First-principles data

We ran r²SCAN+rVV10 on CO2 (P42/mnm, tetragonal) (at 4 GPa) and found that its length of lattice vector a is 3.883 angstrom, its cell length c is 4.433 angstrom, its ρ is 2.187 g/cm^3, its mean nearest-neighbour distance is 1.158 angstrom, its min. C–1NN distance is 1.158 angstrom and its longest C bond length in the first coordination shell is 1.158 angstrom. Experimentally, CO2 (dry ice, Pa-3) at ambient pressure has a density of 1560 kg/m³.